Computed values

| Crystal | Symmetry | Functional | Wavenumber ν̃ of the most intense IR line [cm-1] | Absolute infrared intensity of the most intense band [km/mol] | sum of IR intensities [km/mol] | Highest longitudinal-optic (LO) polar mode frequency [cm-1] |
|---|---|---|---|---|---|---|
| trigonal K₃NaP₂O₆F₂ | P3̄m1 | r2SCAN | 1163 | 2514 | 4878 | 1223 |
| cubic CaIn₂O₄ | Fd3̄m | r2SCAN | 348 | 3096 | 4222 | 588 |
| monoclinic InAlS₂ | C2/c | r2SCAN+rVV10 and r2SCAN | 399 | 646 | 2014 | 481 |
| monoclinic Gd(IO₃)₃ | P2₁/c | r2SCAN and HSE06 | 749 | 1429 | 7368 | 882 |
| tetragonal C₈H₈Cl₂CoN₄ | I4₁22 | r2SCAN+rVV10 and HSE06 | 1421 | 460 | 1947 | 3224 |
| rhombohedral Ag₃BiS₃ | R3c | r2SCAN | 227 | 497 | 1397 | 307 |
| monoclinic La₂MgNiO₆ | C2/m | r2SCAN+U | 620 | 962 | 7716 | 703 |
| C4H6BCrF5N2 | C2/c | r2SCAN+rVV10 and HSE06 | 1119 | 650 | 3363 | 3143 |
| Cr5(PO4)4 | P-1 | r2SCAN+U and HSE06 | 927 | 2733 | 19627 | 1251 |
| monoclinic AuPS₂ | Pm | r2SCAN+rVV10 and r2SCAN | 329 | 500 | 1071 | 613 |
| monoclinic LiFeMoO₄Cl | P2₁/m | r2SCAN+U and HSE06 | 809 | 1566 | 5075 | 983 |
| Ba3MgW2O9 | C2 | r2SCAN+U and HSE06 | 281 | 1768 | 15840 | 789 |